Si(110), with one H on each top Si atom, SiH4 adsorbed, 1.25 nm² cell, gas at 10 Pa by transition-state theory on ωB97M-V//r²SCAN+rVV10 (remark: not checked against measurements) => log10 of the equilibrium fractional coverage of the molecular (non-dissociated) precursor state at 250 °C, ignoring its reactions -8.0
amorphous SiO2 with 4.1 OH per nm², RuO4 adsorbed on a full inhibitor layer of 2,2,6,6-tetramethyl-3,5-heptanedione (enol) (bound by Hthd + OH* → C11H19O2* + H2O; 1.4 per nm²), 1.45 nm² cell, gas at 10 Pa by transition-state theory on optB88-vdW//r²SCAN+rVV10 (remark: not checked against measurements; one patch of a glass that a learned potential made; the reference layer relaxed to a lower form; the slab has a lower form; with estimated vibrations) => log10 of the equilibrium fractional coverage of the molecular (non-dissociated) precursor state at 250 °C, ignoring its reactions -7.0
clean W(110), Mo(CO)6 adsorbed on a full inhibitor layer of benzaldehyde (bound by benzaldehyde → C7H5O* + ½ H2; 2.0 per nm²), less one molecule per cell,, 10 Pa gas pressure, 1.48 nm² cell by transition-state theory on optB88-vdW//r²SCAN+rVV10 (remark: not checked against measurements; the adsorbed molecule has taken so much charge that it has all but reacted; with estimated vibrations) => log10 of the equilibrium fractional coverage of the molecular (non-dissociated) precursor state at 250 °C, ignoring its reactions 0.0
bare Cu(111), SiH2I2 adsorbed on a full inhibitor layer of aniline (bound by aniline → C6H6N* + ½ H2; 5.4 per nm²), less one molecule per cell,, 1.48 nm² cell, gas at 10 Pa by transition-state theory on optB88-vdW//r²SCAN+rVV10 (remark: not checked against measurements; with estimated vibrations) => log10 of the equilibrium fractional coverage of the molecular (non-dissociated) precursor state at 400 °C, ignoring its reactions -10.0
bare Mo(110), 1-octanethiol adsorbed, 1.54 nm² cell, gas at 10 Pa by transition-state theory on rev-vdW-DF2//r²SCAN+rVV10 (remark: this method missed its lab check on desorption) => log10 of the equilibrium fractional coverage of the molecular (non-dissociated) precursor state at 250 °C, ignoring its reactions 0.0
TiN (100), bare, MoO2Cl2 adsorbed on a full inhibitor layer of ethanol (bound by EtOH → C2H5O* + ½ H2; 6.7 per nm²), less one molecule per cell,, 10 Pa gas pressure, 1.78 nm² cell by transition-state theory on r²SCAN+rVV10 (remark: not checked against measurements; with estimated vibrations) => log10 of the equilibrium fractional coverage of the molecular (non-dissociated) precursor state at 400 °C, ignoring its reactions 0.0
β-Si3N4(0001) surface terminated with 6.0 OH nm⁻² and 6.0 NH nm⁻², MoO2Br2 adsorbed, 10 Pa gas pressure, 1.50 nm² cell by transition-state theory on rev-vdW-DF2//r²SCAN+rVV10 (remark: not checked against measurements; the slab has a lower form) => log10 of the equilibrium fractional coverage of the molecular (non-dissociated) precursor state at 250 °C, ignoring its reactions -8.5
amorphous Al2O3 with 7.2 OH per 100 Å² of surface, MoO2Cl2 adsorbed on a full inhibitor layer of 1,2-ethanedithiol (bound by ethanedithiol + OH* → C2H5S2* + H2O; 2.7 per nm²), 10 Pa gas pressure, 1.11 nm² cell by transition-state theory on rev-vdW-DF2//r²SCAN+rVV10 (remark: not checked against measurements; one patch of a glass that a learned potential made; the slab has a lower form; with estimated vibrations) => log10 of the equilibrium fractional coverage of the molecular (non-dissociated) precursor state at 400 °C, ignoring its reactions -8.3
amorphous WO3 with an OH density of 4.1 nm⁻², as a model of native W oxide, tricarbonyl(trimethylenemethane)ruthenium adsorbed on a full inhibitor layer of butylphosphonic acid (bound by BuPO3H2 + OH* → PC4H10O3* + H2O; 1.4 per nm²), less one molecule per cell,, 10 Pa gas pressure, 1.46 nm² cell by transition-state theory on HSE06-D3(BJ)//r²SCAN+rVV10 (remark: not checked against measurements; one patch of a glass that a learned potential made; with estimated vibrations) => log10 of the equilibrium fractional coverage of the molecular (non-dissociated) precursor state at 250 °C, ignoring its reactions -6.2
amorphous MoO3 slab with a surface OH density of 4.1 per nm², modeling the native oxide on molybdenum, MoF6 adsorbed, 10 Pa gas pressure, 1.46 nm² cell by transition-state theory on optB88-vdW//r²SCAN+rVV10 (remark: not checked against measurements; one patch of a glass that a learned potential made) => log10 of the equilibrium fractional coverage of the molecular (non-dissociated) precursor state at 250 °C, ignoring its reactions -10.9
bare Ru(0001), tricarbonyl(trimethylenemethane)ruthenium adsorbed on a full inhibitor layer of aniline (bound by aniline → C6H6N* + ½ H2; 1.9 per nm²), less one molecule per cell,, 1.57 nm² cell, gas at 10 Pa by transition-state theory on r²SCAN+rVV10 (remark: not checked against measurements; with estimated vibrations) => log10 of the equilibrium fractional coverage of the molecular (non-dissociated) precursor state at 250 °C, ignoring its reactions 0.0
AlN(0001) with three NH2 and one NH3 per four surface Al atoms, tricarbonyl(1,3-cyclohexadiene)ruthenium adsorbed, 10 Pa gas pressure, 1.00 nm² cell by transition-state theory on r²SCAN+rVV10 (remark: not checked against measurements; the polar slab has an unscreened field) => log10 of the equilibrium fractional coverage of the molecular (non-dissociated) precursor state at 250 °C, ignoring its reactions -8.6